DFT results

Within LAK, SrCaNb2O6 (P4/mmm) is found to have a calculated Eg of 0.0 eV.
An ultrathin sheet of CdI₂ (strained +2.25% along both in-plane axes) was studied in SCAN (remark: without LO-TO splitting), where its maximum zone-center phonon frequency (no LO-TO splitting) equals 135 cm^-1.
ZrVWC₂ (R3m, rhombohedral) was studied in PBE, where its density of electronic states g(E) within roughly 0.2 eV on either side of the Fermi level equals 0.331 states/eV per atom.
Within PBE+D3(BJ), W₃MoSe₄Te₄ (Pmm2, orthorhombic) (uniaxial strain ∥ [001]: -1%) is found to have an elastic strain energy of 1.093 meV atom⁻¹ and a uniaxial stress (+ tensile, − compressive) of -1.537 GPa.